Simulation summary

Within r2SCAN+U, a random alloy of V1.5Cr0.5O3 (space group C2/c) is found to have a mixing enthalpy of 6.3 meV per atom, a regular-solution interaction parameter of 0.083 eV per shared site, a net spin magnetic moment per atom of 0.00 μB per atom, a mass density of 4.98 g cm⁻³ and a volume in excess of the Vegard's law prediction of 0.0 %.
Within r²SCAN, a random substitutional alloy of CaSn$_x$Ru$_{1-x}$O$_3$ (x = 0.25) (space group #62) is found to have a mixing enthalpy of 15.7 meV per atom, a regular-solution interaction parameter of 0.419 eV per shared site, a net spin magnetic moment per atom of 0.30 μB per atom, a mass density of 5.54 g cm⁻³ and a volume in excess of the Vegard's law prediction of 0.1 %.
Within r²SCAN, a random substitutional alloy of SrZr$_x$Sn$_{1-x}$O$_3$ (x = 0.75) (space group #140) (remark: The cell didn't keep the structure that is given, since the atoms of one kind of site moved 0.35 Å together, so its values are those of a distorted form) is found to have a mixing enthalpy of -11.0 meV per atom, a regular-solution interaction parameter of -0.294 eV per shared site, a mass density of 5.64 g cm⁻³ and a volume in excess of the Vegard's law prediction of 0.1 %.
A random substitutional alloy of Cr$_{0.75}$Nb$_{2.25}$B$_4$ (space group #71) was studied in r²SCAN, where its mixing enthalpy equals 47.8 meV per atom, its regular-solution interaction parameter equals 0.594 eV per shared site, its mass density equals 6.90 g cm⁻³ and its volume in excess of the Vegard's law prediction equals 1.6 %.
A random substitutional alloy of Hf$_x$Zr$_{1-x}$Se$_2$ (x = 0.111) (space group #164) was studied in r2SCAN+rVV10, where its mixing enthalpy equals 0.2 meV per atom, its regular-solution interaction parameter equals 0.005 eV per shared site, its mass density equals 5.60 g cm⁻³ and its volume in excess of the Vegard's law prediction equals 0.0 %.
Within r2SCAN+U, a random alloy of Y0.375Ca0.625TiO3 (space group Pnma) is found to have a mixing enthalpy of -2.4 meV per atom, a regular-solution interaction parameter of -0.052 eV per shared site, a net spin magnetic moment per atom of 0.07 μB per atom, a mass density of 4.52 g cm⁻³ and a volume in excess of the Vegard's law prediction of 0.1 %.
Within r²SCAN, a random substitutional alloy of MoC$_{1-x}$P$_x$ (x = 0.5) (space group #187) is found to have a mixing enthalpy of 184.2 meV per atom, a regular-solution interaction parameter of 1.474 eV per shared site, a mass density of 7.85 g cm⁻³ and a volume in excess of the Vegard's law prediction of 1.3 %.
Within r²SCAN, a random alloy of SrNb0.25Ge0.75O3 (space group Pm-3m) is found to have a mixing enthalpy of -1.3 meV per atom, a regular-solution interaction parameter of -0.034 eV per shared site, a mass density of 5.90 g cm⁻³ and a volume in excess of the Vegard's law prediction of 4.3 %.
A random substitutional alloy of Zr$_x$Sn$_{1-x}$O$_2$ (x = 0.75) (space group #14) was studied in r²SCAN, where its mixing enthalpy equals 34.9 meV per atom, its regular-solution interaction parameter equals 0.559 eV per shared site, its mass density equals 6.08 g cm⁻³ and its volume in excess of the Vegard's law prediction equals 0.0 %.
A random substitutional alloy of Nb$_3$Te$_{0.25}$Sb$_{0.75}$ (space group #223) was studied in r²SCAN, where its mixing enthalpy equals -9.9 meV per atom, its regular-solution interaction parameter equals -0.210 eV per shared site, its mass density equals 9.09 g cm⁻³ and its volume in excess of the Vegard's law prediction equals -0.1 %.
Within r²SCAN, a random substitutional alloy of Sc$_x$In$_{1-x}$N (x = 0.754) (space group #225) is found to have a mixing enthalpy of 26.9 meV per atom, a regular-solution interaction parameter of 0.290 eV per shared site, a mass density of 5.41 g cm⁻³ and a volume in excess of the Vegard's law prediction of 0.2 %.
A random substitutional alloy of Ni$_x$Ca$_{1-x}$Nb$_2$O$_6$ (x = 0.25) (space group #60) was studied in r2SCAN+U, where its mixing enthalpy equals 13.2 meV per atom, its regular-solution interaction parameter equals 0.634 eV per shared site, its net spin magnetic moment per atom equals 0.06 μB per atom, its mass density equals 4.89 g cm⁻³ and its volume in excess of the Vegard's law prediction equals 0.7 %.
A random alloy of Ru0.75Ir0.25O2 (space group P42/mnm) was studied in r²SCAN, where its mixing enthalpy equals -5.4 meV per atom, its regular-solution interaction parameter equals -0.086 eV per shared site, its mass density equals 8.21 g cm⁻³ and its volume in excess of the Vegard's law prediction equals -0.1 %.
A random substitutional alloy of (Y$_x$In$_{1-x}$)$_2$O$_3$ (x = 0.625) (space group #206) was studied in r²SCAN, where its mixing enthalpy equals 31.7 meV per atom, its regular-solution interaction parameter equals 0.338 eV per shared site, its mass density equals 5.71 g cm⁻³ and its volume in excess of the Vegard's law prediction equals 0.2 %.
A random substitutional alloy of Sn$_x$Ti$_{1-x}$O$_2$ (x = 0.738) (space group #136) was studied in r²SCAN, where its mixing enthalpy equals 20.2 meV per atom, its regular-solution interaction parameter equals 0.313 eV per shared site, its mass density equals 6.27 g cm⁻³ and its volume in excess of the Vegard's law prediction equals 0.3 %.
Within r²SCAN, a random substitutional alloy of TiIr$_{0.75}$Zn$_{2.25}$ (space group #221) is found to have a mixing enthalpy of 6.2 meV per atom, a regular-solution interaction parameter of 0.044 eV per shared site, a mass density of 9.73 g cm⁻³ and a volume in excess of the Vegard's law prediction of -0.2 %.